With r2SCAN meta-GGA, we obtain for V_Si near the polar-face nitrided SiO₂–4H-SiC interface (5.8 Å into the 4H-SiC from interface 1, the Si face, (0001), of 4H-SiC against nitrided SiO2, at a site bonded to 4 C) (remark: one site in one model; shallow levels aren't counted; the defect moves or rebonds away from this site; includes a wider rearrangement of the stack) a favoured charge state with the Fermi energy at the 4H-SiC VBM of 2 e and a q(EF = EC), 4H-SiC of -2 e.